Simulation summary

## cubic BaMoO3, biaxial ε∥ = +1.2%, (001) plane
hybrid DFT (HSE06) results
calculated band gap: 0.0 eV

## Ag5In (P-62m)
DFT (r2SCAN) results
volume: 18 Å³/atom

## Ir2RhZn intermetallic (I-4m2)
DFT (r2SCAN) results
resistivity at 300 K: 10 μΩ cm

## strontium silver sulfide (SrAg2S2) (P-3m1)
DFT (PBEsol) results
formation energy: -0.9 eV/atom

## TaFe2In (Fm-3m)
DFT (PBEsol) results
bulk modulus: 222 GPa

## Ca2AsPS6 (R3), biaxial ε∥ = +0.5%, (0001) plane
HSE06+D3 results
lattice constant a: 6.600 Å
lattice constant c: 20.11 Å
density: 2.485 g/cm³
mean distance to the nearest neighbour: 2.240 Å
shortest distance from Ca to its first shell of neighbours: 2.838 Å
longest distance from Ca to its first shell of neighbours: 2.912 Å

## gallium selenide (GaSe) (C2/m), lattice parameters set to GaTe values
HLE17 results
calculated band gap: 1.2 eV
experimental value: unstrained GaSe (phase not stated): band gap 2.13 eV (0 K)

## yttrium rhodium telluride (YRhTe) (F-43m)
PET-OMAD-S (machine-learned potential) results
lowest optical phonon at the zone centre (negative if imaginary): 136.0 cm⁻¹
mean lattice thermal conductivity at 300 K: 6.449 W/(m K)
mean lattice thermal conductivity at 300 K with a single isotope of each element: 6.536 W/(m K)

## ZrAuAg2 intermetallic (Pmm2)
DFT (PBEsol) results
lowest optical phonon at the zone centre (negative if imaginary): 82.74 cm⁻¹

## RuCo4Al5 (P4/mmm)
WC results
remark: doubtful: it includes the strain energy of another functional's geometry
formation energy: -0.6 eV/atom

## silver scandium fluoride (Ag2ScF5) (Immm)
DFT (PBEsol) results
volume: 14 Å³/atom

## Al2Se2Te (I41md), -1.5% axial strain in the [100] direction
DFT (r2SCAN) results
remark: without LO-TO splitting
highest zone-center phonon: 435 cm-1